{"formula": "Ge2 Te3", "sg": "P-3m1", "xc": "rev-vdW-DF2", "cell volume per atom [Å³/atom]": 27.6}
{"formula": "S7 V4", "sg": "P-3", "xc": "r2SCAN meta-GGA", "cell volume per atom [Å³/atom]": 17.8}
{"formula": "Co1 O3 Zn2", "sg": "Imm2", "xc": "r2SCAN meta-GGA", "cell volume per atom [Å³/atom]": 11.8}
{"formula": "Hf1 Mg2 N6 Zr3", "sg": "C2/m", "xc": "r2SCAN meta-GGA", "cell volume per atom [Å³/atom]": 11.5}